Calculated properties

an isolated pair of neutral Ni and Zr atoms, lowest electronic state found, head-on collision, by centre-of-mass energy
functional: scalar-relativistic CCSD(T)
remark: not checked against measurements
minimum approach distance at an energy of 1 eV: 1.642 Å
minimum approach distance at an energy of 3 eV: 1.568 Å
minimum approach distance at an energy of 10 eV: 1.421 Å
minimum approach distance at an energy of 30 eV: 1.237 Å
minimum approach distance at an energy of 300 eV: 0.799 Å
minimum approach distance at an energy of 1000 eV: 0.600 Å

neutral Al atom interacting with a second neutral Al atom in vacuum, lowest state found, head-on (180° c.m. scattering), c.m. energies
functional: scalar-relativistic LDA
remark: not checked against measurements
minimum approach distance at an energy of 1 eV: 1.814 Å
minimum approach distance at an energy of 3 eV: 1.690 Å
minimum approach distance at an energy of 10 eV: 1.443 Å
minimum approach distance at an energy of 30 eV: 1.121 Å
minimum approach distance at an energy of 100 eV: 0.808 Å
minimum approach distance at an energy of 300 eV: 0.592 Å

isolated H⁰–Mg⁰ atom pair, lowest state found, head-on (180° c.m. scattering), c.m. energies
functional: scalar-relativistic CCSD(T)
remark: not checked against measurements
minimum approach distance at an energy of 1000 eV: 0.0998 Å

isolated Mn⁰–Lu⁰ atom pair, lowest state found, head-on (180° c.m. scattering), c.m. energies
functional: scalar-relativistic CCSD(T)
remark: not checked against measurements; less sure, as one determinant describes the pair poorly
minimum approach distance at an energy of 3 eV: 1.816 Å
minimum approach distance at an energy of 10 eV: 1.517 Å

isolated Ti⁰–Cu⁰ atom pair, lowest state found, head-on (180° c.m. scattering), c.m. energies
functional: scalar-relativistic LDA
remark: not checked against measurements
minimum approach distance at an energy of 1 eV: 1.632 Å
minimum approach distance at an energy of 3 eV: 1.537 Å
minimum approach distance at an energy of 10 eV: 1.362 Å
minimum approach distance at an energy of 30 eV: 1.164 Å
minimum approach distance at an energy of 100 eV: 0.926 Å
minimum approach distance at an energy of 300 eV: 0.710 Å

isolated Cl⁰–Sr⁰ atom pair, lowest state found, head-on (180° c.m. scattering), c.m. energies
functional: scalar-relativistic PBE0
remark: not checked against measurements
minimum approach distance at an energy of 1 eV: 1.871 Å
minimum approach distance at an energy of 3 eV: 1.796 Å
minimum approach distance at an energy of 10 eV: 1.625 Å
minimum approach distance at an energy of 30 eV: 1.378 Å
minimum approach distance at an energy of 100 eV: 1.063 Å
minimum approach distance at an energy of 300 eV: 0.793 Å

an isolated pair of neutral Li and W atoms, lowest electronic state found, head-on collision, by centre-of-mass energy
functional: scalar-relativistic Hartree-Fock
remark: not checked against measurements; lacks spin-orbit coupling, which matters here
minimum approach distance at an energy of 1 eV: 2.056 Å
minimum approach distance at an energy of 3 eV: 1.740 Å
minimum approach distance at an energy of 10 eV: 1.350 Å
minimum approach distance at an energy of 30 eV: 1.026 Å
minimum approach distance at an energy of 100 eV: 0.751 Å

isolated Ge⁰–Ru⁰ atom pair, lowest state found, head-on (180° c.m. scattering), c.m. energies
functional: scalar-relativistic PBE0
remark: not checked against measurements
minimum approach distance at an energy of 1 eV: 1.731 Å
minimum approach distance at an energy of 3 eV: 1.668 Å
minimum approach distance at an energy of 10 eV: 1.529 Å
minimum approach distance at an energy of 30 eV: 1.338 Å
minimum approach distance at an energy of 100 eV: 1.092 Å
minimum approach distance at an energy of 300 eV: 0.853 Å